First-principles data

Within TM, B4NP2As (Cm, No. 8) (remark: doubtful: it includes the strain energy of another functional's geometry) is found to have a formation energy per atom of -0.14 eV/atom.
AgHg2AlS4 (Ama2) was studied in r2SCAN+D3(BJ) (remark: doubtful: it includes the strain energy of another functional's geometry), where its formation energy per atom equals -0.52 eV/atom.
CaLa3Rh4Sn8 (Cm, No. 8) was studied in PET-OMat-S (machine-learned potential), where its formation energy per atom equals -0.74 eV/atom.
LaNiAgSi2 (P4/nmm, No. 129) was studied in PET-OMat-S (machine-learned potential), where its formation energy per atom equals -0.65 eV/atom.
Within rev-vdW-DF2, ZrSOI2 (P-1) is found to have a formation energy per atom of -1.49 eV/atom.
BeCu2SiTe4 (I-42m, No. 121) was studied in PET-OMAD-S (machine-learned potential), where its formation energy per atom equals -0.10 eV/atom.
YScFe2CGe2 (Cm) was studied in MACE-MPA-0 (machine-learned potential), where its formation energy per atom equals -0.59 eV/atom.
Na5AuCl4 (C2/m, No. 12) was studied in SCAN (remark: doubtful: it includes the strain energy of another functional's geometry), where its formation energy per atom equals -1.70 eV/atom.
Within HSE06 hybrid DFT, VB (Pnma, No. 62) is found to have a formation energy per atom of -1.00 eV/atom. In the lab, VB (Cmcm) shows a formation enthalpy of -33.1 kcal/mol (298 K).
PbGe3STe2Se (Cm, No. 8) was studied in GGA-PBEsol, where its formation energy per atom equals -0.21 eV/atom.
SrBi2HfO6 (R3, No. 146) was studied in SCAN (remark: doubtful: it includes the strain energy of another functional's geometry), where its formation energy per atom equals -2.40 eV/atom.
Within SevenNet-l3i5 (machine-learned potential), Ba2Pb2Hf3ZrO12 (P-4m2) is found to have a formation energy per atom of -2.92 eV/atom.
Ra2PdO3 (Immm) was studied in GGA-PBEsol, where its formation energy per atom equals -1.89 eV/atom.
Within AM05, La3Pt2In3 (P-62m) (remark: doubtful: it includes the strain energy of another functional's geometry) is found to have a formation energy per atom of -0.78 eV/atom.
NbIrCo (P6_3/mmc, No. 194) was studied in r2SCAN+rVV10 (remark: doubtful: it includes the strain energy of another functional's geometry), where its formation energy per atom equals -0.38 eV/atom.
Within r2SCAN meta-GGA, Ca2Bi2SbPO8 (Cm, No. 8) is found to have a formation energy per atom of -1.88 eV/atom.
Zn3As2O6 (P2_1/c, No. 14) was studied in optB86b-vdW (remark: doubtful: it includes the strain energy of another functional's geometry), where its formation energy per atom equals -1.48 eV/atom.
Ag8CuSn2 (C2/m, No. 12) was studied in GGA-PBEsol, where its formation energy per atom equals 0.00 eV/atom.
Within PET-OMAD-S (machine-learned potential), Y6Rh5Cu (Cmmm, No. 65) is found to have a formation energy per atom of -0.72 eV/atom.
TaW4Mo5 (P4/mmm, No. 123) was studied in GGA-PBEsol, where its formation energy per atom equals -0.06 eV/atom.
Within SevenNet-0+D3(BJ) (machine-learned potential), Ba4SnGe3O12 (P1, No. 1) is found to have a formation energy per atom of -2.35 eV/atom.
Within GGA-PBEsol, NiAg5Au2In16 (I222) is found to have a formation energy per atom of -0.09 eV/atom.
Within HSE06 hybrid DFT, EuIrSn2 (Cmcm, No. 63) (remark: doubtful: it includes the strain energy of another functional's geometry) is found to have a formation energy per atom of -0.64 eV/atom.
CaTaIr (P4/nmm, No. 129) was studied in PET-MAD-S 1.6 (machine-learned potential), where its formation energy per atom equals -0.48 eV/atom.